{"formula": "N2 Sc2 Zr1", "sg": "R-3m", "case": "(11-20) facet, slab thickness = 6.4 Å", "xc": "DFT-PBEsol", "surface energy [J m-2]": 2.22}
{"formula": "Mg2Ru2Sn", "case": "(100) film, about 10 Å thick (on the ordered crystal's own axes), with Ag for the outermost Mg", "xc": "DFT-r2SCAN", "spin polarisation of the electronic states near the Fermi level [%]": -11.25, "largest local spin magnetic moment μ_spin [μB]": 1.359}
{"formula": "Cu1 In1 Mg1 Pt1", "sg": "F-43m", "case": "(110) facet, slab thickness = 4.5 Å", "xc": "HSEsol", "calculated bandgap [eV]": 0.00}
{"formula": "In1 K1 O2", "sg": "P63/mmc", "case": "(11-20) facet, slab thickness = 6.6 Å", "xc": "DFT-r2SCAN", "conduction band minimum below the vacuum level [eV]": 2.10}
{"formula": "Ag3 I4 Li1", "sg": "I-42m", "case": "neutral lithium on the silver site (site 1 of 2), calculated in a cell of 32 atoms", "xc": "DFT-r2SCAN", "mean outward displacement of first-shell atoms from the defect site [Å]": -0.067, "largest host-atom relaxation distance [Å]": 0.068}
{"formula": "rock-salt ScSe", "sg": "Fm-3m", "case": "Na substituting for Sc, 1 in 16", "xc": "DFT (LDA)", "mean density of states in a window of roughly ±0.4 eV centred on EF [states/eV per atom]": 0.606}
{"formula": "Bi1 Si2 Ti5", "sg": "Fmmm", "case": "lead substitutional on silicon, 1 in every 8 substituted", "xc": "PET-OMat-S (machine-learned potential)", "substitutional energy [eV]": 2.58}
{"formula": "V1 W1", "sg": "Fd-3m", "xc": "DFT-PBEsol", "mean density of states in a window of roughly ±0.2 eV centred on EF [states/eV per atom]": 0.878, "Fermi velocity averaged over the Fermi surface [10⁵ m/s]": 5.230}
{"formula": "Ta2IrCo2", "sg": "P4/mbm", "xc": "SCAN+rVV10", "remark": "doubtful: it includes the strain energy of another functional's geometry", "heat of formation [eV/atom]": -0.35}
{"formula": "ordered LaZn2Sn0.5Ge1.5", "sg": "P-4m2", "case": "neutral lanthanum vacancy, calculated in a cell of 30 atoms", "xc": "DFT-r2SCAN", "mean density of states in a window of roughly ±0.4 eV centred on EF [states/eV per atom]": 0.222}
{"formula": "S1 Se3 Ta1 W1", "sg": "P3m1", "case": "bismuth substitutional on tungsten (next to 6 Se), 1 in every 6 substituted", "xc": "optB88-vdW", "remark": "doubtful: it includes the strain energy of another functional's geometry", "substitutional energy [eV]": 4.02}
{"formula": "Bi2 O5 Sr2", "sg": "Pnma", "xc": "DFT (LDA)", "remark": "doubtful: it includes the strain energy of another functional's geometry", "heat of formation [eV/atom]": -2.21}
{"formula": "Y2IrNi", "sg": "Fm-3m", "case": "(110) surface, 9.5 Å film", "xc": "DFT-PBEsol", "work function [eV]": 3.39}
{"formula": "hexagonal yttrium oxide", "sg": "P-3m1", "case": "(10-11) facet, slab thickness = 5.5 Å", "xc": "SevenNet-l3i5 (machine-learned potential)", "surface energy [J m-2]": 1.32, "measured": "Y2O3 (cubic, Ia-3): mean surface energy 1.66 J/m² (surface enthalpy)"}
{"formula": "S4 Sb1 V1", "sg": "C2/m", "case": "nanosheet, 2-layer", "xc": "r²SCAN+D3(BJ)", "calculated bandgap [eV]": 0.00}
{"formula": "HfTiNb2Ge2", "sg": "Fmm2", "xc": "DFT-r2SCAN", "mean density of states in a window of roughly ±0.4 eV centred on EF [states/eV per atom]": 0.522}
{"formula": "Ti3TaSn2", "sg": "P-3m1", "case": "(10-10) surface, 12.1 Å film", "xc": "DFT-r2SCAN", "nearest-neighbor distance averaged over all atoms [Å]": 2.761, "film thickness t from the outermost nuclear positions [Å]": 11.13, "separation of the closest pair of atoms [Å]": 2.700}
{"formula": "Pd6Ge2S", "sg": "P-62m", "case": "(10-10) surface, 17.9 Å film", "xc": "r²SCAN+SOC", "remark": "doubtful: it includes the strain energy of another functional's geometry", "surface energy [J m-2]": 1.34}
{"formula": "Al1 Co8", "sg": "I4/mmm", "case": "(100) facet, slab thickness = 11.1 Å", "xc": "DFT-PBEsol", "net magnetic moment μ [Bohr magnetons per atom]": 1.36}
{"formula": "C1 Hf3 Sb1", "sg": "Cmcm", "case": "boron substitutional on carbon, 1 in every 6 substituted", "xc": "SevenNet-l3i5 (machine-learned potential)", "remark": "doubtful: it relaxed to a cell whose proportions differ from the given one's by over 8%", "substitutional energy [eV]": 0.63}
{"formula": "Zr2Fe3Rh", "sg": "P63/mmc", "case": "neutral Fe vacancy, 36-atom cell", "xc": "DFT-r2SCAN", "remark": "doubtful", "mean density of states in a window of roughly ±0.4 eV centred on EF [states/eV per atom]": 0.862, "spin polarisation of the electronic states near the Fermi level [%]": 7.74, "net spin magnetic moment per cell [μB]": 9.069, "largest local spin magnetic moment μ_spin [μB]": 2.743}
{"formula": "Ag2 F5 Pd1", "sg": "C2/c", "xc": "DFT-PBEsol", "a-axis lattice constant [Å]": 10.87, "b lattice parameter [Å]": 5.481, "c [Å]": 8.219, "density ρ [g cm⁻³]": 6.125, "nearest-neighbor distance averaged over all atoms [Å]": 2.075, "lattice angle β of the conventional cell [°]": 112.5}
{"formula": "ordered Sc0.2In0.8N", "case": "thin film exposing the (100) face, parent-cubic {310} orientation, thickness of about 7 Å, with replacement of the outermost indium by aluminum", "xc": "DFT-r2SCAN", "calculated minimum direct band gap [eV]": 1.155}
{"formula": "D03-ordered triiron aluminide", "xc": "DFT-PBEsol", "mean density of states in a window of roughly ±0.4 eV centred on EF [states/eV per atom]": 1.039, "spin polarisation of the electronic states near the Fermi level [%]": -21.04, "largest local spin magnetic moment μ_spin [μB]": 2.307, "measured": "ordered moment 1.46 μB (D03, for Fe, 298 K, A site, neutron diffraction)"}